Calculated properties

DFT-LDA run on TaVN2 (P3), neutral V vacancy (site 3 of 3), 36-atom cell finished: DOS near EF (about ±0.4 eV) = 0.267 states/eV per atom
GGA-PBEsol run on AlCu (P4/mmm, #123), Co substitutional on Cu, doped at 1 in 16, biaxially strained by +1.5% in the (001) plane finished: unit-cell parameter a = 2.860 angstrom, c-axis lattice parameter = 3.115 angstrom, mean dopant–neighbour distance over the 14 closest atoms = 2.693 angstrom, ΔV_atom/V_atom = -1.725 %